crystal & space group & system & functional & calculated band gap [eV] & measured \\
\hline
KHBr$_2$ & I4/mcm & +1.5% shear strain between [001] and [100] & GW (G₀W₀@r2SCAN) & 6.9 & - \\
AlB$_5$N$_4$P$_2$ & P$\bar{6}$m2 & - & GW (G₀W₀@HSE06) & 1.8 & - \\
Ba$_4$Au$_2$BiP & Pmmm & - & r2SCAN+D3(BJ) & 0.4 & - \\
ZnS & P6$_3$mc & +2.4% uniaxial strain along [11-20] & HSE06 hybrid DFT & 3.3 & unstrained ZnS (β (cubic)): band gap = 3.6 eV (direct) \\
MnS$_5$F & C2 & - & HSE06 hybrid DFT & 0.0 & - \\
Cu2Bi2ZrO4Se2 & I4/mmm & - & WC & 0.3 & - \\
TaSi$_7$C$_3$Ge$_5$ & R3m & - & HSE06 hybrid DFT & 0.0 & - \\
C$_8$H$_{12}$O$_4$ & P$\bar{1}$ & at 6 GPa & HSE06+D3(BJ) & 4.8 & - \\
C$_9$H$_5$F$_3$MoO$_3$ & P1 & - & DFT-LDA & 3.0 & - \\
C$_4$H$_4$N$_8$ & P2$_1$/c & at 6 GPa & HSE06+D3(BJ) & 3.0 & - \\
CsCl-type VRu & - & +2.4% uniaxial strain along [111], other dimensions held & DFT-LDA & 0.0 & unstrained VRu (CsCl type, Pm-3m): band gap = 0 eV (a metal, no gap) \\
Sc2Pd2Pb & P4/mbm & -1.5% biaxial strain in the (110) plane & r2SCAN meta-GGA & 0.0 & - \\